α-cristobalite SiO2(101) with 4.9 single silanols per nm², Zr atom (bonded to 4 F, and to 2 O of the surface) of intact adsorbed ZrF4, coverage 0.61 per nm² by r2SCAN ΔSCF on r2SCAN+rVV10 geometries (remark: its lab check passed, but had no case like this; its calibration, in a metal, may not carry over; less sure for a transition metal in a compound) → zirconium 3d5/2 ionisation energy referred to the adsorbate-free surface's vacuum level after calibration against a single measured line 189.24 eV
pristine (-111) facet of m-ZrO2, surface Zr atom (bonded to 6 O, and to Cl of the adsorbate; 1.3 Å below the adsorbate-free surface's top heavy atom; one of 3 alike) beside reacted SiH2Cl2 (split into ClH2Si (on O and Zr) and Cl (on Zr)), adsorbate coverage of 0.75 per nm² by HSE06 ΔSCF on r2SCAN+rVV10 geometries (remark: its lab check passed, but had no case like this; its calibration, in a metal, may not carry over; other products may be lower; less sure for a transition metal in a compound) → zirconium 3d5/2 ionisation energy referred to the adsorbate-free surface's vacuum level after calibration against a single measured line 186.83 eV